Simulation summary

formula & symmetry & case & functional & e²qQ/h of ²⁷Al [MHz] & spin density integrated over the atom's Voronoi cell [electrons] \\
\hline
wurtzite AlN & P6₃mc & aluminum-site beryllium paired with aluminum-site beryllium, charge -1, spin 1/2, about Cs symmetry, nucleus: Al with 4 N at 1.87 to 1.91 Å, 1.88 Å from the atom with the most spin, mean of 2 alike & DD-PBE0 on HSE06 geometries & 4.34 & 0.001 \\
θ-Al₂O₃ & C2/m & aluminum-site magnesium paired with aluminum-site magnesium, charge +1, spin 3/2, on the Al site with 4 O at a mean 1.77 Å and the Al site with 6 O at a mean 1.93 Å, about C1 symmetry, nucleus: Al with 6 O at 1.88 to 1.93 Å, 1.88 Å from the atom with the most spin & r²SCAN on HSE06 geometries & 2.05 & -0.007 \\